formula  symmetry  system  functional  result
ordered Sn0.25Ge0.125Si0.625  R3m  -  GFN1-xTB (tight binding)  modulus of rigidity (Hill average) 28.41 GPa; Hill Young's modulus EH 75.04 GPa
K2Li3GaO4  P21/c  biaxially strained by +0.8% in the (001) plane  PBE  maximum distance from K to its first-shell neighbors 3.073 Å; εzz (z normal to the (001) plane) -0.529 %